Computed values

- MnInCr4S8 (space group F-43m), (100) surface, ending in In over Cr2S2 and, on the other side, ending in Cr2S2 over 2 S: r2SCAN mean surface energy γ 0.69 J/m^2, azimuthally averaged mean surface stress (tensile > 0) 1.6 N/m
- perovskite SrHfS3 (space group Pnma), (010) surface, ending in SrS over S and, on the other side, ending in S over Hf: r2SCAN mean surface energy γ 0.68 J/m^2, occupied surface-state level above the bulk VBM 0.67 eV, azimuthally averaged mean surface stress (tensile > 0) 0.8 N/m
- skutterudite rhodium triarsenide, (100)-oriented surface, terminated by As over Rh and, on the other side, terminated by As over As and Rh: r2SCAN mean surface energy γ 1.12 J/m^2, azimuthally averaged mean surface stress (tensile > 0) -0.6 N/m
- perovskite MgNi3C, (111)-oriented surface, terminated by C over MgNi3 and, on the other side, terminated by MgNi3 over C: r2SCAN mean surface energy γ 1.83 J/m^2, azimuthally averaged mean surface stress (tensile > 0) 1.5 N/m